At the r2SCAN level, monoclinic Nb₃Mo₂C in P2₁/m, #11 shows an E_f of -0.3 eV atom⁻¹.
At the PBEsol level, rhombohedral Mn₂AlC in R-3m, #166 shows an E_f of -0.2 eV atom⁻¹.
At the r2SCAN+rVV10 level, orthorhombic HgCdSe₂ in Pna2₁, #33 shows a shear modulus μ of 13 GPa and a tensile modulus of 36 GPa.
According to r2SCAN, Mn13Pd7Ga in C2 has a calculated density of 8.22 g/cc, a formation energy with respect to competing phases of 19 meV atom⁻¹, a crystal binding energy relative to isolated atoms of 3.88 eV atom⁻¹ and a N(E_F) of 0.53 per eV per atom.
At the r2SCAN+U level, tetragonal Cu₂SiO₄ in I-42m, #121 shows a shear modulus μ of 50 GPa and a tensile modulus of 131 GPa.
According to r2SCAN+rVV10, monoclinic Co₂Au₂Se₅ in C2/m, #12 has a theoretical band gap of 0.0 eV.
At the PBEsol level, the (11-22) surface of Mg2V3Mo6N12 in P-31m shows a surface energy σ of 2.1 J m⁻².
At the r2SCAN0 level, tetragonal Ca₁₁La₃Sm₂O₁₄ in P4/mmm, #123 (remark: 4f moments left out) shows a magnetic moment of 0.0 Bohr magnetons per atom.
At the r2SCAN level, rhombohedral Li₃GeS₂ in R-3m, #166 shows an E_f of -1.2 eV atom⁻¹.
According to r2SCAN, hexagonal HfW₄C₅ in P6₃/mmc, #194 has a cell volume per atom of 11 Å3/atom.
At the r2SCAN level, InGa3N4 in P63mc shows an E_f of -0.5 eV atom⁻¹.
At the HSE06 level, orthorhombic Mn₂TiO₆ in Pmn2₁, #31 shows a mean altermagnetic spin-splitting energy calculated with the HSE06 hybrid functional of 0.012 eV.
At the LDA level, hexagonal Pd₃Tl in P6₃/mmc, #194 shows an incompressibility of 183 GPa.
At the PBEsol+U+V (U and V by linear response) level, FeMoO3 in C2/m (element: Mo) shows a maximum local magnetic moment (PBEsol+U+V) of 3.66 μB.
At the r2SCAN level, rhombohedral NbMn₄Ga₂C₃ in R-3m, #166 shows a shear modulus μ of 102 GPa and a tensile modulus of 254 GPa.
At the r2SCAN+rVV10 level, orthorhombic ZnSnSiO₅ in Pcca, #54 shows a magnetic moment of 0.0 Bohr magnetons per atom.
According to PBEsol, orthorhombic Ni₄SbAs₃ in Pmmn, #59 has a calculated density of 8.27 g/cc, a formation energy with respect to competing phases of 15 meV atom⁻¹ and a N(E_F) of 0.55 per eV per atom.
According to r2SCAN+U, hexagonal LuCuO₃ in P6₁22, #178 has a formation energy with respect to competing phases of 81 meV atom⁻¹.
At the r2SCAN level, orthorhombic BaZn₃O₄ in Pmn2₁, #31 shows an E_f of -1.9 eV atom⁻¹.
According to r2SCAN, orthorhombic CaTiInSi₂ in Cmc2₁, #36 has a magnetic moment of 0.0 Bohr magnetons per atom.
At the r2SCAN level, monoclinic InTi₄O₄ in C2/m, #12 shows a calculated density of 5.92 g/cc, a crystal binding energy relative to isolated atoms of 6.06 eV atom⁻¹ and a N(E_F) of 0.188 per eV per atom.
According to r2SCAN, monoclinic GeIrO₃ in Pm, #6 has a maximum magnetic moment on an individual atom of 0.24 μB, a saturation magnetic polarisation J_s of 0.00 T, an absolute DOS spin polarization at E_F of 0.00 % and an energy gain of the FM state over the most stable alternative spin configuration of -5 meV per magnetic atom.
At the r2SCAN+rVV10 level, monoclinic YPd₃Bi₃ in Cm, #8 shows a magnetic moment of 0.0 Bohr magnetons per atom.
According to r2SCAN, trigonal YSnRuO₆ in P-31c, #163 has a shear modulus μ of 71 GPa and a tensile modulus of 184 GPa.
At the r2SCAN+rVV10 level, monoclinic CBi₂ in P2, #3 shows a theoretical band gap of 0.0 eV.
At the r2SCAN level, Cr3Ir4MoO20 in P1 shows an energy gain of the FM state over the most stable alternative spin configuration of -10 meV per magnetic atom.
According to r2SCAN, OsNbO4 in P21/c has a cell volume per atom of 11 Å3/atom.
At the r2SCAN+U level, orthorhombic RuV₂O₆ in Pnnm, #58 shows a magnetic moment of 0.0 Bohr magnetons per atom.
At the PET-MAD, harmonic, on a structure that the potential relaxed and DFT didn't level, CuSnP in P-3m1 shows a frequency of the softest zone-centre optic mode with a machine-learning interatomic potential (negative when imaginary) of 6 1/cm, a highest Γ-point phonon frequency without LO-TO splitting (machine-learning potential) of 338 1/cm, a lowest vibrational wavenumber among modes that double the unit cell (machine-learned force field, negative when imaginary) of 3 1/cm, a frequency of the most unstable phonon mode with a machine-learned interatomic potential (negative, or 0 if all modes are stable) of 0 1/cm, a MLIP maximum phonon frequency of 339 1/cm and a ⟨ω_ph⟩ (ML potential) of 151 1/cm.
At the r2SCAN+U level, hexagonal Cu₂TcO₃ in P6₃/mcm, #193 shows a shear modulus μ of 29 GPa and a tensile modulus of 82 GPa.
According to r2SCAN, Cu2RuWO6 in P-1 has a cell volume per atom of 12 Å3/atom.
According to G₀W₀@HSE06 with spin-orbit coupling, rhombohedral Bi₂HgSe₄ in R-3m, #166 (start: HSE06) has a G0W0 class margin of 0.46 eV and a signed inversion gap at the G0W0 level (negative when bands are inverted) of 0.46 eV.